clean monoclinic HfO$_{2}$($\bar{1}$11) slab, surface Hf atom (bonded to 6 O, and to F of the adsorbate; 1.1 Å below the adsorbate-free surface's top heavy atom) beside intact adsorbed ClF3, adsorbed at a surface density of 0.76 × 10¹⁴ per cm² | PBEsol ΔSCF on r2SCAN+rVV10 geometries (remark: its lab check passed, but had no case like this; its calibration, in a metal, may not carry over; at best metastable, as a reacted form is lower; less sure for a transition metal in a compound) | Hf 4f7/2 core ionization energy (relative to the vacuum level of the surface with no adsorbate, calibrated using one experimental peak) 21.50 eV